Simulation summary

At the r2SCAN level, interstitial H in a-InGaZnO4 at a reduced density of 4.75 g/cm³ (Fermi level at the conduction band edge, relative to ½H2) (remark: a learned potential made the glass; not checked against measurements; some of its traps are shallow in r2SCAN, and may ionise in a larger cell) shows a σ of the defect formation energy E^f over all sampled sites for q = -1 of 0.33 eV.